Computed values

| Compound | Symmetry | Functional | Density of states within about 0.2 eV of the Fermi level [states/eV per atom] |
|---|---|---|---|
| V4As2CN | P-3m1 | HSE06 | 0.446 |